First-principles data

crystal; symmetry; case; theory; remark; energy of formation [eV/atom]; experiment
Hf3Ga2; P4/mbm; -; HSE; doubtful: it includes the strain energy of another functional's geometry; -0.5; -
trigonal Au7Ag2; P-31m; -; MACE-MPA-0 (machine-learned potential); -; 0.0; -
trigonal Ag2InGaS4; P-3m1; -; GGA-PBEsol; -; -0.4; -
monoclinic Au2GaS3; Cc; -; N12; -; -0.1; -
cubic WCu7; Fm-3m; -; r2SCAN+rVV10; -; 0.4; -
rhombohedral HfW2Si2C5; R3m; -; optPBE-vdW; -; 0.2; -
tetragonal Mn5In2Al; I4/mmm; -; HSE; doubtful: it includes the strain energy of another functional's geometry; 0.4; -
orthorhombic Y8C2BiP3; Amm2; -; r2SCAN+SOC; -; -0.9; -
NaAlSiSe4; I-4; -; r²SCAN; -; -0.9; -
SnGeTe2; P4/mmm; -; r²SCAN; -; -0.1; -
TiFeIr6; P-6m2; -; GGA-PBEsol; not the ground state; -0.4; -
cubic MoGa12; Im-3; -; HSE; doubtful: it includes the strain energy of another functional's geometry; 0.0; -
rhombohedral Mg3Sn2S3Te2; R3m; -; HSE; doubtful: it includes the strain energy of another functional's geometry; -0.8; -
orthorhombic Cr5Co; Cmmm; -; MACE-MPA-0 (machine-learned potential); not the ground state; 0.1; -
rhombohedral strontium titanium oxide; R3m; -; SevenNet-l3i5+D3(BJ) (machine-learned potential); -; -3.2; SrTiO3 (Pm-3m): formation enthalpy -1672.4 kJ/mol (298 K)
Ag2HgSiSe3Te; Cm; -; WC; doubtful: it includes the strain energy of another functional's geometry; -0.2; -
cubic La2Zr2S7; Fd-3m; -; HSE; -; -2.0; -
rhombohedral Au6Cd; R-3; -; r²SCAN; doubtful: it includes the strain energy of another functional's geometry; 0.0; -
LuZrSi2; Amm2; -; MS-B86bl; doubtful: it includes the strain energy of another functional's geometry; -0.8; -
monoclinic Sc2AlNbO7; C2/m; C2/m configuration, 0% heteroatomic pairs; AM05; doubtful: it includes the strain energy of another functional's geometry; -3.0; -
rhombohedral Mg2Hg2S3Te; R3m; -; PET-OMat-S (machine-learned potential); -; -0.6; -
HfSn2PtSe8; P2/m; -; rev-vdW-DF2; -; -0.6; -
monoclinic ordered SrMg0.5Hg1.5; Cm; -; HSE; -; -0.5; -
tetragonal MgCoC4N4Se4; I-4; -; r²SCAN; doubtful: it includes the strain energy of another functional's geometry; 0.0; -